Tl₃Cs₂Cl₅ in C2/m, monoclinic, (010) surface plane, t_film = 4.6 Å | optB88-vdW | calculated lowest direct band-gap energy E_dir: 3.845 eV
Ru2FeAl in R-3m | vdW-DF2 | electronic density of states near the Fermi level (within about 0.4 eV): 0.786 states/eV per atom | largest local magnetic moment (spin contribution): 2.544 μ_B
Sc₄MgCaO₈ in R3m, rhombohedral, neutral Va_Sc defect (6-fold site), 28-atom supercell | r2SCAN+D3(BJ) | calculated widest DOS gap near the Fermi level EF: 3.103 eV | calculated highest occupied to lowest unoccupied eigenvalue gap: 0.554 eV
MgTe in R3m, rhombohedral, Bi_Te defect (site 1 of 3), 1 of 21 replaced | r2SCAN | total spin moment ms of the cell: 1 μ_B | largest local magnetic moment (spin contribution): 0.319 μ_B
MoV₃Ta₂ in R3̄m, rhombohedral, neutral Mo_V defect, 24-atom supercell | r2SCAN-L | electronic density of states near the Fermi level (within about 0.4 eV): 0.591 states/eV per atom
Sc4PdNi2Zn in R-3m | HSE06 | electronic density of states near the Fermi level (within about 0.2 eV): 0.585 states/eV per atom
PbHf₂C in P6₃/mmc, hexagonal, (112̄0) surface plane, t_film = 6.7 Å | HSE06 | calculated energy gap: 0.00 eV
PtAgBi2 in P-3m1 | r2SCAN | volume per atom: 24.5 Å^3/atom
In₃CuAu₁₂ in P4/mmm, tetragonal, Pb_In defect (site 1 of 2), 1 of 6 replaced | PBEsol | substitution energy E_sub: 0.95 eV
CuIr₇ in Fm3̄m, cubic, Au_Cu defect, 1 of 4 replaced | r2SCAN+SOC | electronic density of states near the Fermi level (within about 0.4 eV): 1.120 states/eV per atom
Sn₃WS₅Se₃ in Cm, monoclinic, neutral W_Se defect (site 2 of 3), pure-element reservoirs, 24-atom supercell | r2SCAN+SOC (remark: doubtful: it includes the strain energy of another functional's geometry) | energy of formation: 3.86 eV
GaIn₃S₃Se₃ in R3, rhombohedral, neutral Va_S defect, 40-atom supercell | PBEsol | calculated widest DOS gap near the Fermi level EF: 0.327 eV | calculated highest occupied to lowest unoccupied eigenvalue gap: 0.327 eV